Computed values

amorphous InGaZnO4 with 6.9 OH per 100 Å² of surface, MoF6 adsorbed, in-plane cell area 1.16 nm² by ωB97M-V//r2SCAN+rVV10 (remark: not checked against measurements; a lower, reacted state exists; includes a rearrangement of the surface; one patch of a glass that a learned potential made; the slab has a lower form) → molecular ΔE_ads (negative for binding) -2.29 eV
amorphous HfO2 with 6.7 OH per 100 Å² of surface, tetrakis(dimethylamido)hafnium adsorbed on a full inhibitor layer of p-toluidine (bound by toluidine + OH* → C7H8N* + H2O; 4.2 per nm²), less one molecule per cell,, in-plane cell area 1.19 nm² by ωB97M-V//r2SCAN+rVV10 (remark: not checked against measurements; one patch of a glass that a learned potential made) → molecular ΔE_ads (negative for binding) -1.12 eV
amorphous SiO2 with 4.1 OH per 100 Å² of surface, MoO2Cl2 adsorbed on a full inhibitor layer of benzoic acid (bound by PhCOOH + OH* → C7H5O2* + H2O; 3.4 per nm²), less one molecule per cell,, in-plane cell area 1.45 nm² by HSE06-D3(BJ)//r2SCAN+rVV10 (remark: not checked against measurements; one patch of a glass that a learned potential made; the slab has a lower form) → molecular ΔE_ads (negative for binding) -1.07 eV
β-Si3N4(0001) with 6.0 Si-H and 6.0 NH per nm², bis(ethylcyclopentadienyl)ruthenium adsorbed, 1.50 nm² cell by HSE06-D3(BJ)//r2SCAN+rVV10 (remark: not checked against measurements) → molecular ΔE_ads (negative for binding) -0.93 eV
bare Co(0001), trimethoxy(propyl)silane adsorbed, 1.47 nm² cell by RPBE//r2SCAN+rVV10 (remark: not checked against measurements) → molecular ΔE_ads (negative for binding) 0.66 eV
bare TiN(100), Si2Cl6 adsorbed on a full inhibitor layer of aniline (bound by aniline → C6H6N* + ½ H2; 4.5 per nm²), less one molecule per cell,, 1.78 nm² cell by optB88-vdW//r2SCAN+rVV10 (remark: not checked against measurements; it binds more strongly between the inhibitors) → molecular ΔE_ads (negative for binding) -0.73 eV
amorphous TiO2 with 4.1 OH per nm², carrying the product of O-H* + Mo(MeCp)(CO)2(NO) → O-Mo(CO)2(NO)* + MeCpH, H2 adsorbed, in-plane cell area 1.46 nm² by r2SCAN+rVV10 (remark: not checked against measurements; one patch of a glass that a learned potential made) → molecular ΔE_ads (negative for binding) -0.35 eV
bare Mo(110), MoO2Cl2 adsorbed on a full inhibitor layer of benzenethiol (bound by PhSH → C6H5S* + ½ H2; 2.0 per nm²), less one molecule per cell,, 1.54 nm² cell by r2SCAN+rVV10 (remark: not checked against measurements) → molecular ΔE_ads (negative for binding) -4.79 eV
amorphous MoO3 with 4.1 OH per nm² (a model of molybdenum's native oxide), carrying the product of O-H* + Mo(NMe2)4 → O-Mo(NMe2)3* + HNMe2, H2 adsorbed, in-plane cell area 1.46 nm² by rev-vdW-DF2//r2SCAN+rVV10 (remark: not checked against measurements; includes a rearrangement of the surface; its electronic state is in doubt; one patch of a glass that a learned potential made; the precursor's own reaction is doubtful) → molecular ΔE_ads (negative for binding) -0.15 eV
amorphous Al2O3 with 7.2 OH per nm², H2O adsorbed on a full inhibitor layer of butylphosphonic acid (bound by BuPO3H2 + OH* → PC4H10O3* + H2O; 5.4 per nm²), 1.11 nm² cell by HSE06-D3(BJ)//r2SCAN+rVV10 (remark: r2SCAN+rVV10 missed its lab check on layers' densities and losses; one patch of a glass that a learned potential made; the reference surface relaxed to a lower form; the slab has a lower form) → molecular ΔE_ads (negative for binding) -0.35 eV
pristine Ru(10-10), tetrakis(dimethylamido)hafnium adsorbed, in-plane cell area 0.92 nm² by optB88-vdW//r2SCAN+rVV10 (remark: not checked against measurements; crowded by its periodic images; its electronic state is in doubt; r2SCAN+rVV10's magnetism here may be an artefact) → molecular ΔE_ads (negative for binding) -4.13 eV
GaN(0001), with OH on three in four of the top Ga atoms and H2O on the rest, MoF6 adsorbed, 1.05 nm² cell by optB88-vdW//r2SCAN+rVV10 (remark: not checked against measurements; includes a surface proton's move; the polar slab has an unscreened field; the slab has a lower form) → molecular ΔE_ads (negative for binding) -1.49 eV